Computed values

- reaction C2* → 2 C* on Si/Ti-terminated C54-TiSi2(131) (axes a < b < c): harmonic transition-state theory on rev-vdW-DF2 (remark: this method missed its lab check on barriers; the surface itself rearranges; the saddle has no imaginary mode on a rigid slab; a much lower path may exist) base-10 logarithm of the per-site reverse rate constant in s⁻¹ at 300 °C and unit coverages 4.3
- uncovered Co(0001) compared with a SiOCH surrogate, methylated amorphous SiO2 carrying 2.8 Si-bound CH3 and 1.4 OH per nm², initial uptake of bis(ethylcyclopentadienyl)ruthenium after the inhibitor bis(dimethylamino)dimethylsilane (100 Pa; a layer with a one-molecule gap in each cell wherever it stays, which leaves Co(0001) and SiOCH with none), precursor gas at 10 Pa: transition-state theory on optB88-vdW//r²SCAN+rVV10 (no better than guessing on published processes) (remark: r2SCAN+rVV10 missed its lab check on sticking probabilities; first steps on ideal surfaces, not a film's selectivity; one patch of a glass that a learned potential made; the slab may have a lower form; this approach missed its lab check on selectivity; uptake on Co(0001) may be too high; uptake on SiOCH may be too high) orders of magnitude by which uptake on Co(0001) is faster than on SiOCH at 250 °C 14.1, orders of magnitude by which uptake on Co(0001) is faster than on SiOCH at 350 °C 11.1
- wurtzite ZnO (P63mc), Ni on Zn's site, charge +1, 3 unpaired electrons: r2SCAN Ni displacement from the ideal lattice site 0.00 Å
- He–Tl pair (neutral atoms, isolated), energetically most favorable electronic state identified: scalar-relativistic r²SCAN HOMO energy at 0.35 Å -5.13 eV, HOMO energy at 0.4 Å -5.08 eV, HOMO energy at 0.45 Å -5.05 eV, HOMO energy at 0.5 Å -5.03 eV, HOMO energy at 0.6 Å -4.96 eV, HOMO energy at 0.7 Å -4.51 eV